Calculated properties

[r2SCAN+rVV10] C6H14Cl4N4 (space group Pnnm, no. 58): nitrogen electric field gradient (Vzz) = 3.27 ×10²¹ V/m², η of the EFG at N = 0.26, N quadrupolar coupling constant CQ (absolute value) = 1.62 MHz, max. NQR freq. (N) = 1.32 MHz
[r2SCAN] Y3ScCSb2 (space group Immm): antimony electric field gradient (Vzz) = 6.51 ×10²¹ V/m², η of the EFG at Sb = 0.14, Sb quadrupolar coupling constant CQ (absolute value) = 85.5 MHz, max. NQR freq. (Sb) = 25.5 MHz